First-principles data

r²SCAN+rVV10 gives a surface Ge atom (bonded to H, Si and Ge, and to O of the adsorbate; level with the adsorbate-free surface's top heavy atom) beside reacted O3 (split into O (on Si) and O2 (on Ge and Si)) on Si0.5Ge0.5(100)-(2×1), with one H on each dimer atom (coverage 0.82 per nm²) (remark: one random arrangement of the alloy; other products may be lower) a bond length Ge-H of 1.54 Å, a bond length Ge-Si of 2.38 Å, a bond length Ge-Ge of 2.44 Å and a bond length Ge-O (to the adsorbate) of 1.84 Å.